According to TASK, a Si dangling bond (backed by two Si and one O) with added S near the interface of SiO2 on Si0.75Ge0.25(001) strained to Si (0.8 Å into the Si0.75Ge0.25 from interface 2) (remark: one site in one model; a metastable level in HSE06; a lower structure may be missing; the passivant also bonds to other atoms; the same calculation in HSE06 missed its lab check) has a +1/0 CTL relative to the Si₀.₇₅Ge₀.₂₅ VBM of 0.31 eV and a 0/-1 CTL relative to the Si₀.₇₅Ge₀.₂₅ VBM of 0.18 eV.